With HSE06, we obtain for Al on the N site (Al_N) in AlN (spin-polarized, total moment 0 μB at charge state +4 and 1 μB at charge state +3) (remark: the same atoms are lower as another defect; one charge is never the lowest (negative U); an unsure charge correction; such energies were too low in their lab check) a vertical optical emission energy, conduction band to defect, charge +4 before capture of 1.92 eV, an optical ionization energy (vertical) for electron detrapping from charge +3 of 4.53 eV, a vertical emission energy for radiative capture of a hole by the defect in charge state +3 of 1.06 eV and a vertical optical transition energy for hole ionization at q = +4 of 3.67 eV.
Calculations on a pair made of interstitial Si and a substitutional As dopant (Si_i–As_Si) in Si (spin-polarized, total moment 0 μB at charge state +3 and 1 μB at charge state +2) with r2SCAN (remark: one charge is never the lowest (negative U); the pair isn't bound at some charges; one charge would lose its carrier to a band; such energies were too low in their lab check) yield a vertical optical emission energy, conduction band to defect, charge +3 before capture of 0.59 eV and a vertical optical transition energy for hole ionization at q = +3 of 0.19 eV.